Q: What does HSE06 give for gadolinium-site molybdenum in hexagonal Gd2O3 (1-in-12 replacement) (remark: doubtful)?
A: The computed maximum bandgap in the neighbourhood of the Fermi energy is 3.415 eV.
Experimentally, undoped Gd2O3 (bixbyite, Ia-3) has a band gap of 5.3 eV.

Task: estimate the HISS result for hexagonal CrSi2.
Answer: computed maximum bandgap in the neighbourhood of the Fermi energy 1.846 eV and computed ε(lowest unoccupied) − ε(highest occupied) 1.846 eV
Measurements on CrSi2 (P6222) find a band gap of 0.35 eV (C40, single crystal).

Q: What does HSE06 give for RhF3 [Fd-3m]?
A: The computed maximum bandgap in the neighbourhood of the Fermi energy is 3.090 eV and the computed ε(lowest unoccupied) − ε(highest occupied) is 3.090 eV.

Task: estimate the HSE06 result for vanadium-site zirconium in NaCaVO4 [Cmcm] (1-in-4 replacement) (remark: doubtful: the run may have ended in a false, metastable or unconverged electronic or spin state).
Answer: computed maximum bandgap in the neighbourhood of the Fermi energy 3.828 eV, computed ε(lowest unoccupied) − ε(highest occupied) 0.000 eV and max. atomic spin moment ms 0.365 Bohr magnetons

Task: estimate the optB88-vdW result for Hg7BiO8 [Cm] (short dopant–dopant distance) (remark: doubtful).
Answer: computed maximum bandgap in the neighbourhood of the Fermi energy 0.401 eV

Task: estimate the HSE06 result for a neutral magnesium vacancy defect in CaMg2S3 [Immm] (30-atom simulation cell) (remark: doubtful: the moment doesn't fit the electron count, so bands are partly filled on this k-mesh).
Answer: computed maximum bandgap in the neighbourhood of the Fermi energy 3.834 eV, computed ε(lowest unoccupied) − ε(highest occupied) 0.000 eV, total spin magnetic moment of the cell 1.749 Bohr magnetons and max. atomic spin moment ms 0.266 Bohr magnetons

Q: What does HSE06 give for GaAl3Sb4 [P3m1]?
A: The computed maximum bandgap in the neighbourhood of the Fermi energy is 1.124 eV and the computed ε(lowest unoccupied) − ε(highest occupied) is 1.124 eV.

Task: estimate the HSE06 result for Y2Se3 [C2/m].
Answer: computed maximum bandgap in the neighbourhood of the Fermi energy 2.032 eV and computed ε(lowest unoccupied) − ε(highest occupied) 2.032 eV

Q: What does PBEsol give for Cu substituting for Sn in SnGe5SeTe5 [P1] (1 in 4)?
A: The computed maximum bandgap in the neighbourhood of the Fermi energy is 0.361 eV and the computed ε(lowest unoccupied) − ε(highest occupied) is 0.000 eV.

Task: estimate the PBEsol result for silicon-site boron in gittinsite (CaZrSi2O7) (1-in-6 replacement).
Answer: computed maximum bandgap in the neighbourhood of the Fermi energy 4.347 eV and computed ε(lowest unoccupied) − ε(highest occupied) 0.152 eV

Task: estimate the HISS result for a neutral oxygen interstitial defect in CrN2 [P63/mmc] (54-atom simulation cell).
Answer: computed maximum bandgap in the neighbourhood of the Fermi energy 0.225 eV and computed ε(lowest unoccupied) − ε(highest occupied) 0.225 eV

Q: What does HSE06 give for indium-site strontium in pyrochlore In2Ge2O7 (1-in-8 replacement) (remark: doubtful: the cell isn't fully relaxed)?
A: The computed maximum bandgap in the neighbourhood of the Fermi energy is 2.841 eV, the computed ε(lowest unoccupied) − ε(highest occupied) is 0.000 eV, the total spin magnetic moment of the cell is 1 Bohr magnetons and the max. atomic spin moment ms is 0.113 Bohr magnetons.
Measurements on undoped In2Ge2O7 (C2/m) find a band gap of 4.43 eV.

Q: What does HISS give for Ca substituting for Cd in rock-salt CdS [Fm-3m] (1 in 16)?
A: The computed maximum bandgap in the neighbourhood of the Fermi energy is 1.655 eV and the computed ε(lowest unoccupied) − ε(highest occupied) is 1.655 eV.
When undoped CdS (hexagonal, P63mc) is measured, the band gap is 2.42 eV.

Task: estimate the DD-r2SCANH result for Ga2Al2AsSb3 [Pm].
Answer: computed maximum bandgap in the neighbourhood of the Fermi energy 1.022 eV and computed ε(lowest unoccupied) − ε(highest occupied) 1.022 eV

Q: What does r²SCAN give for InGa5As3Sb3 [P1]?
A: The computed maximum bandgap in the neighbourhood of the Fermi energy is 0.227 eV and the computed ε(lowest unoccupied) − ε(highest occupied) is 0.227 eV.

Q: What does HISS give for KTiPSe5 [P-1]?
A: The computed maximum bandgap in the neighbourhood of the Fermi energy is 2.134 eV and the computed ε(lowest unoccupied) − ε(highest occupied) is 2.134 eV.